DFT results

one Ti atom on free-standing monolayer h-BN with a single B vacancy, at 6% biaxial tension by rev-vdW-DF2 on r²SCAN+rVV10 geometries (remark: the same calculation in r2SCAN+rVV10 missed its lab check) => ΔE at the most stable site, relative to an adatom on the defect-free sheet -11.20 eV, energy difference between the penetration transition state and an adatom on the pristine sheet, positive if the transition state is higher -10.94 eV